B2 CoAl [Pm-3m], +4.5% shear strain between [001] and [110] | hybrid DFT (HSE06) | calculated Eg: 0.0 eV [lab value: unstrained CoAl (Pm-3m): band gap 0 eV (metallic, no gap)]
monoclinic NO₂, under 6 GPa | HSE06+D3 | calculated Eg: 4.0 eV
anti-rutile Ti₂N, ε_biax = -3% in the (110) plane | PBEsol+DMFT | calculated Eg: 0.0 eV
SnMnCd [P4/nmm, #129] | rVV10 (remark: not the ground state) | calculated Eg: 0.0 eV
Mo₂CSi [Pmm2, #25] | hybrid DFT (HSE06) | calculated Eg: 0.0 eV
LiC₂HO₂ [P1̄, #2], uniaxial strain ∥ [100]: +1.5% | hybrid DFT (HSE06) (remark: doubtful: the step to a band edge, which was taken from another method's bands, may not hold here) | calculated Eg: 4.6 eV
Ba₄As₂HBr [R3̄m, #166] | HSEsol | calculated Eg: 1.8 eV
ordered Ge₀.₅Si₀.₅C [P4̄m2, #115] | hybrid DFT (HSE06) | calculated Eg: 2.3 eV
Pd₈CuCo [Cmmm, #65] | GAM | calculated Eg: 0.0 eV
Co₂MnLa [R3̄m, #166] | hybrid DFT (HSE06) (remark: doubtful: it relaxed to a cell whose proportions differ from the given one's by over 8%) | calculated Eg: 0.0 eV
CsMgSb [P4/nmm] | TASK | calculated Eg: 2.3 eV
Ga2SeS [R3m], +0.5% uniaxial strain along [1-100] | HSE06+D3(BJ) | calculated Eg: 1.8 eV
FeMnBaP₂ [I4̄m2, #119] | DFT (PBEsol) | calculated Eg: 0.0 eV
RbBeAs [P-6m2] | PBEsol+D3(BJ) | calculated Eg: 0.5 eV
TaAlBa₂O₆ [Pmmm, #47], with the lattice vectors of Pb₂AlTaO₆ | DFT-LDA | calculated Eg: 0.7 eV
ScBiO₃ [R3̄, #148] | rVV10 | calculated Eg: 2.0 eV